Computed values

gaseous AsCl2(SH), name: dichloro(sulfanyl)arsine; PBE0-D3(BJ)//ωB97X-D3(BJ) (remark: not checked against measurements); vertical ionization energy: 9.85 eV; AIE: 9.57 eV; electron affinity (adiabatic): 1.87 eV; vertical detachment energy (VDE) of the anion: 3.35 eV
gaseous HfCp2(OMe)2, name: bis(cyclopentadienyl)dimethoxohafnium; B2GP-PLYP-D3(BJ)//ωB97X-D3(BJ) (remark: not checked against measurements); vertical ionization energy: 8.01 eV; AIE: 7.55 eV
gaseous CuCp(NCMe), name: (acetonitrile)(cyclopentadienyl)copper; B2GP-PLYP-D3(BJ)//ωB97X-D3(BJ) (remark: not checked against measurements); vertical ionization energy: 6.82 eV; AIE: 6.73 eV; AEA (anion rearranges): 0.00 eV; anion vertical detachment energy (after anion rearrangement): 1.11 eV
gaseous Al(NMe2)2, name: bis(dimethylamido)aluminium; B2GP-PLYP-D3(BJ)//ωB97X-D3(BJ) (remark: not checked against measurements); vertical ionization energy: 7.10 eV; AIE: 6.21 eV; VEA: 0.66 eV; electron affinity (adiabatic): 1.07 eV; vertical detachment energy (VDE) of the anion: 1.40 eV
gaseous Si(SiH3), name: (silyl)silicon; B2GP-PLYP-D3(BJ)//ωB97X-D3(BJ) (remark: not checked against measurements); vertical ionization energy: 7.73 eV; VEA: 1.54 eV; electron affinity (adiabatic): 1.66 eV; vertical detachment energy (VDE) of the anion: 1.77 eV
gaseous Ge(NH2)3, name: triamidogermanium; PBE0-D3(BJ)//ωB97X-D3(BJ) (remark: not checked against measurements); vertical ionization energy: 7.24 eV; AIE: 6.08 eV; VEA: 0.69 eV; electron affinity (adiabatic): 1.38 eV; vertical detachment energy (VDE) of the anion: 1.88 eV
gaseous ZrS2, name: zirconium disulfide; CCSD(T)//ωB97X-D3(BJ) (remark: not checked against measurements); vertical ionization energy: 8.39 eV; AIE: 8.07 eV; VEA: 2.04 eV; electron affinity (adiabatic): 2.18 eV; vertical detachment energy (VDE) of the anion: 2.22 eV
gaseous Hf(GeH3)Cl3, name: trichloro(germyl)hafnium; ωB97M-V//ωB97X-D3(BJ) (remark: not checked against measurements); vertical ionization energy: 9.72 eV; AIE: 8.98 eV; VEA: 1.05 eV; electron affinity (adiabatic): 1.42 eV; vertical detachment energy (VDE) of the anion: 2.15 eV
gaseous SiH2(nBu), name: butyldihydridosilicon; r2SCAN-D4//ωB97X-D3(BJ) (remark: not checked against measurements); vertical ionization energy: 7.96 eV; AIE: 6.73 eV; VEA: 0.48 eV; vertical detachment energy (VDE) of the anion: 1.55 eV
gaseous BrCN, name: cyanogen bromide; ωB97M-V//ωB97X-D3(BJ); vertical ionization energy: 11.76 eV; AIE: 11.65 eV
gaseous GeH(NH2)2, name: diamidohydridogermanium; B2GP-PLYP-D3(BJ)//ωB97X-D3(BJ) (remark: not checked against measurements); vertical ionization energy: 7.31 eV; AIE: 6.21 eV; VEA: 0.52 eV; electron affinity (adiabatic): 1.37 eV; vertical detachment energy (VDE) of the anion: 2.29 eV
gaseous TaFCl2, name: dichlorofluorotantalum; r2SCAN-D4//ωB97X-D3(BJ) (remark: not checked against measurements; a ground state's spin is unsure); vertical ionization energy: 7.77 eV; AIE: 7.66 eV; VEA: 0.89 eV; electron affinity (adiabatic): 1.06 eV